According to ωB97X-D3(BJ), the product complex of the gas-phase silylation W((CH3)3CN)2(N(CH3)2)2 + SiH4 → W((CH3)3CN)2(N(CH3)2)(SiH3) + HN(CH3)2 (singlet) has a W–N distance (bond broken in the reaction) of 2.38 Å, a bond order (Mayer) of the W–N bond broken on going from reactants to products of 0.34, a H–Si distance (bond broken in the reaction) of 2.79 Å, a bond order (Mayer) of the H–Si bond broken on going from reactants to products of 0.00, a W-Si bond distance (bond that forms during the reaction) of 2.56 Å and a W-Si Mayer bond order (bond formed by the reaction) of 0.97.
According to ωB97X-D3(BJ), the gas-phase ligand exchange W((CH3)3CN)2(N(CH3)2)2 + AlH3 → WH((CH3)3CN)2(N(CH3)2) + AlH2(N(CH3)2) has a first reactant's reacting W–N bond length of 1.97 Å, a Mayer bond order in reactant 1 of the W–N bond involved in the reaction of 1.06, a Hirshfeld stockholder charge of the first reactant's tungsten atom of 0.65 e, an Al–H bond length (reacting bond, second reactant) of 1.59 Å, a Mayer bond order (MBO) of the reactive Al–H bond in the second reactant of 0.95 and an Al Hirshfeld charge (reactant 2) of 0.49 e.